Calculated properties

When cubic neodymium aluminate is calculated with PBE, the calculated density is 6.840 g/cm3, the average nearest-neighbor distance is 2.037 angstrom, the a-axis length is 3.762 angstrom and the ⟨d⟩ from the Nd site to its 12 NNs is 2.660 angstrom. In the lab, NdAlO3 (R-3c) shows a density of 7030 kg/m³.